With DFT (r2SCAN), we obtain for an ordered alloy with B on 1 of 8 In sites in InP (F-43m) (neutral In7BP8 cell of symmetry F-43m, in shear on (111) along [11-2], other stresses relaxed) a true stress in shear at 1.4% strain of 0.42 GPa, a true stress in shear at 3.5% strain of 0.98 GPa, a true stress in shear at 7% strain of 1.82 GPa, a true stress in shear at 10.5% strain of 2.53 GPa, a true stress in shear at 14% strain of 3.11 GPa and a true stress in shear at 17.5% strain of 3.57 GPa.
With DFT (PBEsol), we obtain for BAs (boron arsenide) (No. 216) ((111)[11-2] shear at a constant hydrostatic pressure of 8 GPa, other stress components relaxed, stress and strain relative to the hydrostatic state) a true stress in shear at 1.4% strain of 1.68 GPa, a true stress in shear at 3.5% strain of 4.07 GPa, a true stress in shear at 7% strain of 7.70 GPa, a true stress in shear at 10.5% strain of 10.7 GPa, a true stress in shear at 14% strain of 12.8 GPa and a true stress in shear at 17.5% strain of 14.5 GPa.